DFT results

According to r2SCAN+rVV10, buckhornite (Pb2BiAuTe2S3) has a perceptual lightness L* of 71, a CIELAB a* of 0.00, a b* (CIELAB color) of -6 and a CIELAB chroma of 6.